## Au5Sb [R32]
vdW-DF2 results
bulk modulus: 89 GPa